Simulation summary

Q: What does HSE06-D3(BJ)//r2SCAN+rVV10 give for a neutral N atom on Ge's site in clean Ge(001)-(2×1) (A = 1.28 nm² per surface cell) (remark: r2SCAN+rVV10 missed its lab check; includes a rearrangement of the surface)?
A: The E$_{seg}$, 9th → 3rd layer, between dimer rows (negative if favorable) is 0.00 eV.